formula; system; functional; remark; result
InGaZnO4 quenched into the amorphous state at 270 K ps⁻¹; O atom (bonded to 1 In and 2 Ga at 1.84 to 2.14 Å), pristine, quenched model 7; r2SCAN with semicore states; "such values missed their lab check; a learned potential made the glass"; quadrupole coupling C_Q of ¹⁷O 5.70 MHz
a-InGaZnO (In:Ga:Zn = 2:1:1); "O atom (bonded to 4 In; to 3 In without the defect; 3.02 Å from the defect) at an O vacancy (charge 0; the missing O was bonded to 2 In and 1 Ga; nearest metals In at 1.6 Å, In at 1.8 Å, In at 2.7 Å, Ga at 2.8 Å and Ga at 3.4 Å)"; LAK on r2SCAN geometries; "such values missed their lab check; a learned potential made the glass; the sign means little, as η is near 1"; quadrupole coupling C_Q of ¹⁷O -1.64 MHz
a-InGaZnO (In:Ga:Zn = 3:1:2); O atom (bonded to 2 In, 1 Ga and 1 Zn at 1.81 to 2.32 Å), pristine, quenched model 7; LAK on r2SCAN geometries; "such values missed their lab check; a learned potential made the glass"; quadrupole coupling C_Q of ¹⁷O -3.16 MHz
a-InGaZnO (In:Ga:Zn = 2:2:1); O atom (bonded to 1 In and 2 Ga at 1.86 to 2.09 Å), pristine, quenched model 3; HSE06 on r2SCAN geometries; "such values missed their lab check; a learned potential made the glass"; quadrupole coupling C_Q of ¹⁷O 3.04 MHz
amorphous indium zinc oxide with an atomic In:Zn ratio of 1:5; O atom (bonded to 1 In and 2 Zn at 1.92 to 2.11 Å), pristine, quenched model 1; LAK on r2SCAN geometries; "such values missed their lab check; a learned potential made the glass"; quadrupole coupling C_Q of ¹⁷O 3.62 MHz
a-InGaZnO (In:Ga:Zn = 2:1:2); "O atom (bonded to 1 In, 1 Ga and 1 Zn; 2.50 Å from the defect) at interstitial H (charge +1; as a hydroxyl; nearest metals Ga at 2.4 Å, In at 2.4 Å, In at 2.7 Å, Zn at 2.8 Å and Zn at 3.0 Å)"; LAK on r2SCAN geometries; "such values missed their lab check; a learned potential made the glass; the sign means little, as η is near 1"; quadrupole coupling C_Q of ¹⁷O -4.49 MHz
amorphous In-Ga-Zn oxide (In:Ga:Zn = 1:3:2); "O atom (bonded to 2 Ga and 1 Zn; 3.11 Å from the defect) at interstitial H (charge -1; as a hydroxyl; nearest metals Ga at 2.5 Å, Zn at 2.5 Å, Ga at 2.6 Å, In at 3.0 Å and Zn at 3.4 Å)"; DFT-r2SCAN; "such values missed their lab check; a learned potential made the glass; metals trap two of the electrons, and in HSE06 such forms are almost never as stable as charge +1"; "quadrupole coupling C_Q of ¹⁷O 5.21 MHz; field-gradient asymmetry η 0.48"
non-crystalline Ga2O3; "O atom (bonded to 3 Ga; 2.41 Å from the defect) at interstitial H (charge -1; as H on metal; nearest metals Ga at 1.6 Å, Ga at 1.9 Å, Ga at 2.8 Å, Ga at 2.9 Å and Ga at 2.9 Å)"; DFT-r2SCAN; "such values missed their lab check; a learned potential made the glass; usually not the lowest form at this charge"; "quadrupole coupling C_Q of ¹⁷O 5.84 MHz; field-gradient asymmetry η 0.50"
a-InGaZnO (In:Ga:Zn = 10:1:1); O atom (bonded to 3 In and 1 Zn at 1.95 to 2.43 Å), pristine, quenched model 3; LAK on r2SCAN geometries; "such values missed their lab check; a learned potential made the glass"; quadrupole coupling C_Q of ¹⁷O 2.92 MHz
amorphous In-Ga oxide (In:Ga = 1:1); "O atom (bonded to 3 Ga; 2.50 Å from the defect) at an O vacancy holding two H (charge 0; as two H on metals; the missing O was bonded to 1 In and 2 Ga; nearest metals Ga at 1.8 Å, In at 2.1 Å, Ga at 2.9 Å, Ga at 3.0 Å and Ga at 3.3 Å)"; HSE06 on r2SCAN geometries; "such values missed their lab check; a learned potential made the glass; includes a lasting rearrangement of the glass"; quadrupole coupling C_Q of ¹⁷O 4.84 MHz
a-InGaZnO (In:Ga:Zn = 5:1:6); "O atom (bonded to 3 In and 1 Zn; to 4 In and 1 Zn without the defect; 3.42 Å from the defect) at an O vacancy (charge +2; the missing O was bonded to 4 In; nearest metals In at 1.8 Å, In at 2.2 Å, In at 2.2 Å, In at 2.8 Å and In at 3.6 Å)"; DFT-r2SCAN; "such values missed their lab check; a learned potential made the glass; includes a lasting rearrangement of the glass"; "quadrupole coupling C_Q of ¹⁷O 1.72 MHz; field-gradient asymmetry η 0.89"
a-InGaZnO (In:Ga:Zn = 3:1:1); "O atom (bonded to 3 In and 1 Zn; 3.42 Å from the defect) at an O vacancy holding two H (charge 0; as two H on metals; the missing O was bonded to 2 In and 2 Zn; nearest metals Zn at 1.9 Å, In at 2.2 Å, Zn at 2.5 Å, In at 2.5 Å and Zn at 3.0 Å)"; HSE06 on r2SCAN geometries; "such values missed their lab check; a learned potential made the glass"; quadrupole coupling C_Q of ¹⁷O 1.75 MHz
a-InGaZnO (In:Ga:Zn = 1:1:2); "O atom (bonded to 1 In, 1 Ga and 2 Zn; 3.99 Å from the defect) at an O vacancy holding one H (charge +1; as H on metal; the missing O was bonded to 1 Ga and 2 Zn; nearest metals Zn at 1.7 Å, Zn at 1.8 Å, Ga at 2.6 Å, Zn at 3.1 Å and Ga at 3.2 Å)"; DFT-r2SCAN; "such values missed their lab check; a learned potential made the glass"; "quadrupole coupling C_Q of ¹⁷O 2.65 MHz; field-gradient asymmetry η 0.75"
a-InGaZnO (In:Ga:Zn = 5:1:3); "O atom (of a hydroxyl; neighbours In at 2.21 Å (which has 6 O), In at 2.33 Å (6 O), In at 2.44 Å (5 O); H at 1.005 Å; 1.01 Å from the defect) at interstitial H (charge +1; as a hydroxyl; nearest metals In at 2.5 Å, In at 2.6 Å, In at 2.7 Å, In at 2.7 Å and In at 3.0 Å)"; LAK on r2SCAN geometries; "such values missed their lab check; a learned potential made the glass"; "quadrupole coupling C_Q of ¹⁷O -4.11 MHz; field-gradient asymmetry η 0.44"
amorphous indium zinc oxide with an atomic In:Zn ratio of 1:2; "O atom (bonded to 1 In and 3 Zn; 3.19 Å from the defect) at interstitial H (charge -1; as a hydroxyl; nearest metals In at 2.6 Å, Zn at 2.7 Å, In at 2.8 Å, Zn at 2.8 Å and Zn at 2.9 Å)"; HSE06 on r2SCAN geometries; "such values missed their lab check; a learned potential made the glass; metals trap two of the electrons, and in HSE06 such forms are almost never as stable as charge +1; includes a lasting rearrangement of the glass"; quadrupole coupling C_Q of ¹⁷O -2.46 MHz